Within DFT-PBEsol, Mn₂C in P6₃/mmc is found to have an elastic stiffness c33 of 805.8 GPa, an elastic stiffness c44 of 233.9 GPa, a Hill-averaged Poisson ratio of 0.218, a vL (polycrystal) of 9.209 km/s, a speed of sound (shear waves, polycrystal) of 5.532 km/s and a Debye characteristic temperature from elastic data of 890.1 K.
Ni₅CdP in P4/mmm (lattice fixed to that of Ni₅InP) was studied in DFT-PBEsol, where its elastic stiffness c33 equals 266.7 GPa, its elastic stiffness c44 equals 72.64 GPa, its Hill-averaged Poisson ratio equals 0.332, its vL (polycrystal) equals 5.672 km/s, its speed of sound (shear waves, polycrystal) equals 2.843 km/s and its Debye characteristic temperature from elastic data equals 414.6 K.